Formula, Space group, System, Theory, Remark, Stretching force constant between P and O (the 4 nearest O) [eV/Å²]
wurtzite BeO, P63mc, "P on Be's site, charge +3", PBEsol, "from a small supercell, whose images affect the defect strongly; the force constants are rough", 28.5